When Au on La's site in rhombohedral LaAlO3 (R-3c) is calculated with HSE06 (remark: a charge may not be stable), the minimum stable charge state is -4 e.
We ran DD-RSH-CAM on the B_i defect in MgZn7Se8 (F-43m, cubic) (an ordered alloy) (remark: a lower state may be missing; this method missed its lab check) and found that its minimum stable charge state is -1 e.
We ran r²SCAN with HSE06 band edges on the P_Ga defect in luzonite-type Ga3AlAs4 (an ordered alloy) (remark: a charge may not be stable) and found that its minimum stable charge state is -1 e.
When Sb-site vanadium in orthorhombic antimony(III) selenide (Pnma, orthorhombic) (on the 4c site with 5 Se neighbours at a mean 2.84 Å) is calculated with HSE06 (remark: a charge may not be stable; this method missed its lab check), the minimum stable charge state is -2 e.
When the Ta_i defect in GaAl3P4 (P-43m, cubic) (an ordered alloy) is calculated with HSE06 (remark: a lower state may be missing; a charge may not be stable; this method missed its lab check), the minimum stable charge state is -1 e.
When the Cr_Mg defect in Mg3CdTe4 (P-43m, cubic) (an ordered alloy) is calculated with DD-RSH-CAM (remark: this method missed its lab check), the minimum stable charge state is -1 e.
When the Pt_In defect in InAl3As4 (P-43m, cubic) (an ordered alloy) is calculated with HSE06 (remark: a charge may not be stable), the minimum stable charge state is -3 e.
We ran DD-RSH-CAM on Re on Zr's site in HfZrO4 (Cmmm) (remark: a charge may not be stable; the carriers may be the host's own) and found that its minimum stable charge state is -3 e.
We ran HSE06 on Sb on Mg's site in MgZnSe2 (P-4m2) (an ordered alloy) and found that its minimum stable charge state is -1 e.
When Pb on Hf's site in 1T-HfS2 (P-3m1) is calculated with HSE06, the minimum stable charge state is -2 e.
When a substitutional erbium impurity at the boron site in cubic BAs is calculated with HSE06, the minimum stable charge state is 0.00 e.
We ran DD-RSH-CAM on Sn on Nb's site in ferroelectric LiNbO3 (R3c) (remark: a charge may not be stable; a further charge may be stable; this method missed its lab check) and found that its minimum stable charge state is -2 e.
When the Er_Mo defect in 2H-molybdenum(IV) telluride is calculated with HSE06 (remark: a charge may not be stable; not checked against measurements), the minimum stable charge state is -3 e.
When the P_Te defect in zinc-blende cadmium(II) telluride is calculated with DD-RSH-CAM (remark: this method missed its lab check), the minimum stable charge state is -1 e.
When the Te_S defect in stibnite antimony(III) sulfide (Pnma, orthorhombic) (on the 4c site with 3 Sb neighbours at a mean 2.63 Å) is calculated with r²SCAN+rVV10 with HSE06 band edges (remark: a lower state may be missing; a charge may not be stable; a further charge may be stable), the minimum stable charge state is -2 e.
We ran HSE06 on the Ag_i defect in α-gallia (R-3c, rhombohedral) (remark: a lower state may be missing; this method missed its lab check) and found that its minimum stable charge state is 0.00 e.
We ran HSE06 on the Ni_i defect in MgZn3Se4 (P-43m, cubic) (an ordered alloy) (remark: a lower state may be missing; this method missed its lab check) and found that its minimum stable charge state is 0.00 e.
When the Co_i defect in hexagonal lanthanum(III) oxide (P-3m1, trigonal) is calculated with r²SCAN with HSE06 band edges (remark: a lower state may be missing; a charge may not be stable; a further charge may be stable), the minimum stable charge state is -3 e.